Computed values

VTaNbC$_{3}$ (space group P3m1) | r²SCAN+rVV10+SOC | density of electronic states g(E) within roughly 0.4 eV on either side of the Fermi level: 0.404 states/eV per atom
Ti$_{4}$Sn$_{2}$CP (space group P$\bar{3}$m1) | TM | density of electronic states g(E) within roughly 0.4 eV on either side of the Fermi level: 0.593 states/eV per atom
Mg$_{4}$IrRhSn$_{2}$ (space group P$\bar{6}$m2), neutral Rh$_{\mathrm{Mg}}$ center (next to 1 Ir, 4 Mg, 3 Rh and 3 Sn), 32-atom cell | DFT-r2SCAN | density of electronic states g(E) within roughly 0.4 eV on either side of the Fermi level: 0.408 states/eV per atom
Zr$_{3}$Ti$_{3}$CoSe$_{2}$ (space group P31m), neutral Co$_{\mathrm{Zr}}$ center, 27-atom cell | DFT-HSE06 | density of electronic states g(E) within roughly 0.4 eV on either side of the Fermi level: 0.548 states/eV per atom
Y$_{8}$GaAl$_{2}$ (space group P$\bar{1}$), neutral Ga$_{\mathrm{Al}}$ center, 33-atom cell | DFT-r2SCAN | density of electronic states g(E) within roughly 0.4 eV on either side of the Fermi level: 0.967 states/eV per atom
Ta$_{3}$In (space group Pm$\bar{3}$n), Ag$_{\mathrm{In}}$ center, 1 in 8 | HISS | density of electronic states g(E) within roughly 0.4 eV on either side of the Fermi level: 0.856 states/eV per atom
YPdGa2 (space group Cmcm), neutral Y-on-Pd antisite, 32-atom cell | DFT-r2SCAN | density of electronic states g(E) within roughly 0.4 eV on either side of the Fermi level: 0.402 states/eV per atom
1T-titanium disulfide (space group P$\bar{3}$m1) | rev-vdW-DF2 | density of electronic states g(E) within roughly 0.4 eV on either side of the Fermi level: 0.259 states/eV per atom | maximum phonon frequency at Γ (simulation cell): 367.9 1/cm
Hf$_{2}$Ti$_{4}$In$_{2}$C (space group I4/mmm), neutral Ti$_{\mathrm{Hf}}$ center, 36-atom cell | DFT-PBEsol | density of electronic states g(E) within roughly 0.4 eV on either side of the Fermi level: 1.054 states/eV per atom
Mn$_{2}$PtGe (space group P4/mmm), Si$_{\mathrm{Ge}}$ center, 1 in 8 | r²SCAN+rVV10 | density of electronic states g(E) within roughly 0.4 eV on either side of the Fermi level: 0.529 states/eV per atom | spin polarization near the Fermi level: -0.20 % | total spin magnetic moment of the cell: 62.94 μ_B | maximum local spin moment: 3.987 μ_B
Ba$_{5}$Au$_{2}$Ga (space group I4/mcm), neutral V$_{\mathrm{Ba}}$ center (8-fold site), 32-atom cell | BEEF-vdW | density of electronic states g(E) within roughly 0.4 eV on either side of the Fermi level: 1.033 states/eV per atom
B2 cobalt aluminide (space group Pm$\bar{3}$m) | r²SCAN+SOC | density of electronic states g(E) within roughly 0.4 eV on either side of the Fermi level: 0.462 states/eV per atom
In3Ga2Te5 (space group C2/m) | r²SCAN+D3(BJ)-ATM | density of electronic states g(E) within roughly 0.4 eV on either side of the Fermi level: 0.396 states/eV per atom
CoNi$_{2}$Ga$_{6}$ (space group P$\bar{3}$m1), Li$_{\mathrm{Ni}}$ center, 1 in 8 | r²SCAN+rVV10 | density of electronic states g(E) within roughly 0.4 eV on either side of the Fermi level: 0.482 states/eV per atom
Hf$_{3}$TaMn$_{4}$ (space group P4/mmm) | DFT-PBEsol | density of electronic states g(E) within roughly 0.4 eV on either side of the Fermi level: 1.098 states/eV per atom | spin polarization near the Fermi level: -20.56 % | maximum local spin moment: 0.642 μ_B
AgCu$_{5}$ (space group Cmmm), Pd$_{\mathrm{Cu}}$ center (site 2 of 3), 1 in 30 | r²SCAN+rVV10 | density of electronic states g(E) within roughly 0.4 eV on either side of the Fermi level: 0.282 states/eV per atom
HfV$_{3}$Al$_{2}$C$_{2}$ (space group P3m1), Mo$_{\mathrm{V}}$ center (site 3 of 3), 1 in 12 | DFT-PBEsol | density of electronic states g(E) within roughly 0.4 eV on either side of the Fermi level: 0.505 states/eV per atom
WSeTe, Ga$_{\mathrm{W}}$ center in a sheet, 12.5% Ga | mTASK | density of electronic states g(E) within roughly 0.4 eV on either side of the Fermi level: 0.199 states/eV per atom
Pt$_{2}$Sn$_{3}$ (space group P6$_{3}$/mmc) | optB86b-vdW | density of electronic states g(E) within roughly 0.4 eV on either side of the Fermi level: 0.339 states/eV per atom
Ge3Si2C (space group I-4m2), neutral Si vacancy, 54-atom cell | DFT (LDA) | density of electronic states g(E) within roughly 0.4 eV on either side of the Fermi level: 0.107 states/eV per atom
Ca$_{2}$Pt$_{4}$NiGe$_{3}$ (space group P$\bar{4}$m2) | OFR2 | density of electronic states g(E) within roughly 0.4 eV on either side of the Fermi level: 0.639 states/eV per atom
ScHf$_{2}$Pt$_{2}$ (space group P4/mbm), Mg$_{\mathrm{Sc}}$ center, 1 in 6 | DFT-r2SCAN | density of electronic states g(E) within roughly 0.4 eV on either side of the Fermi level: 0.797 states/eV per atom
BaLa$_{2}$Zn$_{3}$ (space group P4/mmm) | DFT-HSE06 | density of electronic states g(E) within roughly 0.4 eV on either side of the Fermi level: 0.717 states/eV per atom
La$_{2}$Zn$_{6}$SiGe (space group Amm2) | PBEsol+D3(BJ) | density of electronic states g(E) within roughly 0.4 eV on either side of the Fermi level: 0.294 states/eV per atom